Simulation summary

At the HSE level, a substitutional Pt impurity at the Si site (PtSi) in beta-trisilicon tetranitride (charge -3, spin 1/2, about C1 symmetry, nucleus: Si with 4 N at 1.66 to 1.77 Å, 3.26 Å from the atom with the most spin) (remark: the isotropic part lacks core polarization) shows a ²⁹Si Fermi contact term of 6.60 MHz and a ²⁹Si dipolar hyperfine coupling T (A∥ = a_iso + 2T) of -1.47 MHz. According to DD-PBE0 on HSE06 geometries, a substitutional N impurity next to a substitutional Au impurity (NSi–AuSi) in elemental silicon-I (charge 0, spin 1, about C3v symmetry, nucleus: Si with 4 Si at 2.35 to 2.36 Å, 5.92 Å from the atom with the most spin, mean of 6 alike) (remark: the ground state is unsure; the isotropic part lacks core polarization) has a ²⁹Si Fermi contact term of -11.1 MHz and a ²⁹Si dipolar hyperfine coupling T (A∥ = a_iso + 2T) of -2.19 MHz. At the r²SCAN on HSE06 geometries level, a C interstitial (C_{i}) in zinc-blende Si0.5Ge0.5 (an ordered alloy, charge -1, spin 1/2, about Cs symmetry, nucleus: Si with 1 C at 1.78 Å and 3 Ge at 2.37 to 2.51 Å, 2.79 Å from the atom with the most spin) (remark: the isotropic part lacks core polarization) shows a ²⁹Si Fermi contact term of -46.1 MHz and a ²⁹Si dipolar hyperfine coupling T (A∥ = a_iso + 2T) of -1.15 MHz. At the DD-PBE0 on HSE06 geometries level, Si on C's site in 4H-SiC (space group P63mc) (4H polytype, charge +1, spin 1/2, on the quasi-cubic site of C, about C1 symmetry, nucleus: Si with 3 C at 1.85 to 1.88 Å and 1 Si at 2.20 Å, 2.2 Å from the atom with the most spin) (remark: the isotropic part lacks core polarization) shows a ²⁹Si Fermi contact term of 0.24 MHz and a ²⁹Si dipolar hyperfine coupling T (A∥ = a_iso + 2T) of -13.6 MHz. According to DD-PBE0 on HSE06 geometries, a substitutional C impurity at the O site (CO) in alpha-quartz silicon(IV) oxide (space group P3_221, no. 154) (charge 0, spin 1, about C1 symmetry, nucleus: Si with 3 O at 1.61 to 1.62 Å and 1 C at 1.79 Å, 1.79 Å from the atom with the most spin, the lower in isotropic coupling's size of 2 such) (remark: the isotropic part lacks core polarization) has a ²⁹Si Fermi contact term of 31.8 MHz and a ²⁹Si dipolar hyperfine coupling T (A∥ = a_iso + 2T) of 1.85 MHz. According to DD-PBE0 on HSE06 geometries, a substitutional P impurity at the Si site (PSi) in zircon-type hafnium(IV) silicate (charge -2, spin 1/2, about C1 symmetry, nucleus: Si with 4 O at 1.66 to 1.75 Å and 1 P at 2.44 Å, 2.44 Å from the atom with the most spin) (remark: this charge is never the stable one; the isotropic part lacks core polarization) has a ²⁹Si Fermi contact term of -47.0 MHz and a ²⁹Si dipolar hyperfine coupling T (A∥ = a_iso + 2T) of -5.08 MHz. According to PBEsol on HSE06 geometries, a substitutional Ge impurity at the Si site (GeSi) in sinoite (disilicon dinitride oxide) (charge -1, spin 1/2, about C1 symmetry, nucleus: Si with 1 O at 1.61 Å and 3 N at 1.73 to 1.75 Å, 2.99 Å from the atom with the most spin) (remark: this charge is never the stable one; the isotropic part lacks core polarization) has a ²⁹Si Fermi contact term of 9.07 MHz and a ²⁹Si dipolar hyperfine coupling T (A∥ = a_iso + 2T) of -1.05 MHz. According to r²SCAN on HSE06 geometries, an Al vacancy next to a substitutional Si impurity at the Al site (VAl–SiAl) in corundum (aluminium oxide) (charge 0, spin 1, about C1 symmetry, nucleus: Si with 6 O at 1.75 to 1.88 Å, part of the defect, 3.8 Å from the atom with the most spin) (remark: the isotropic part lacks core polarization) has a ²⁹Si Fermi contact term of 0.69 MHz and a ²⁹Si dipolar hyperfine coupling T (A∥ = a_iso + 2T) of -0.17 MHz.